Simulation summary

formula & space group & case & theory & calculated band gap [eV] \\
\hline
Al$_2$NP & R3m & -2% biaxial strain parallel to (0001) & PBE+D3(BJ) & 0.00 \\